DFT results

A surface Mo atom (bonded to 2 O and 10 Mo, and to N of the adsorbate; 1.0 Å below the adsorbate-free surface's top heavy atom; one of 2 alike) beside reacted Zr(NEtMe)4 (split into C9H24N3Zr (on Mo and O) and C3H8N (on Mo)) on Mo(110) surface with a 1/2 ML (2×1) oxygen overlayer in threefold sites (coverage 0.55 per nm²) was studied in r2SCAN+rVV10 (remark: other products may be lower), where its length of the shortest molybdenum–oxygen bond equals 2.06 angstrom, its length of the longest molybdenum–oxygen bond equals 2.15 angstrom, its shortest Mo–Mo bond length equals 2.57 angstrom, its longest Mo–Mo bond equals 3.26 angstrom and its Mo–N bond length to the adsorbate equals 2.24 angstrom.